{"formula": "VSi2", "sg": "I4/mmm, tetragonal", "case": "neutral antisite vanadium on the Si sublattice, simulation box of 27 atoms", "xc": "HSEsol", "density of states within about 0.4 eV of the Fermi energy [states/eV per atom]": 0.346}
{"formula": "Y8Si3PTe4", "sg": "R-3m, rhombohedral", "case": "neutral antisite Te on the Si sublattice (Te_Si), simulation box of 32 atoms", "xc": "DFT-PBEsol", "density of states within about 0.4 eV of the Fermi energy [states/eV per atom]": 0.285}
{"formula": "LaAu2ZnAl2", "sg": "P-3m1, trigonal", "case": "(11-20) face, slab thickness = 6.6 Å", "xc": "DFT-r2SCAN", "mean distance to the closest neighbouring atom [Å]": 2.701, "height difference between the highest and lowest nuclei in the film [Å]": 4.876, "shortest interatomic distance [Å]": 2.536}
{"formula": "LiCaGaN2", "sg": "P21/c, monoclinic", "case": "substitutional Co impurity at the Li site (Co_Li), 25% Co-doped", "xc": "HSE12", "calculated largest eigenvalue gap in the neighborhood of the Fermi level [eV]": 2.157, "calculated energy gap between occupied and unoccupied states [eV]": 2.157, "total spin magnetic moment of the cell [μB]": 2, "max. atomic spin moment ms [μB]": 1.907}